DFT results

formula & space group & case & functional & remark & result \\
\hline
NbHfCN & R3m & - & WC & - & density of states within about 0.2 eV of the Fermi energy 0.337 states/eV per atom; average Fermi velocity 6.661 10⁵ m/s \\
Al$_2$PAs & R3m & - & PBE+D3 & - & electron effective mass m* 0.32 m_e \\
FeCo3PtNi3 & P-4m2 & - & DFT-PBEsol & - & mean atomic volume 11.1 Å3/atom \\
SnMg$_2$GeO$_6$ & R3 & - & DFT-PBE & - & electron effective mass m* 0.30 m_e \\
wurtzite InN & P63mc & -3% biaxial strain in the (10-10) plane & DFT (LDA) & - & lowest zone-centre optic mode frequency (negative when imaginary) 81.41 cm^-1 \\
Zn$_6$S$_5$Se & P3m1 & -0.75% biaxial strain in the (0001) plane & Stillinger-Weber (force field) & - & ΔE vs. the undeformed cell 0.841 meV/atom; mean in-plane stress (negative in compression) -0.895 GPa \\
AlZrB$_4$ & Pmmm & - & RPBE & - & density of states within about 0.2 eV of the Fermi energy 0.158 states/eV per atom \\
WMoS4 & - & sheet, +2% biaxial strain in its plane & Stillinger-Weber (force field) & - & lowest zone-centre optic mode frequency (negative when imaginary) 139.7 cm^-1 \\
HgMnRbCsF$_6$ & P4/nmm & - & DFT-PBEsol & doubtful & electron effective mass m* 2.53 m_e \\
Cl2 Sb2 Sc1 Ta1 & P2/m & under an applied pressure of 2 GPa & PBE+D3(BJ) & - & mean atomic volume 22.0 Å3/atom \\
Al$_3$ScN$_4$ & Pm-3m & - & PET-OMAD-S (machine-learned potential) & - & mean atomic volume 9.2 Å3/atom \\
W$_2$ZnMgO$_8$ & P2 & - & TPSS & doubtful & harmonic mean of the directional hole effective masses 2.260 m_e \\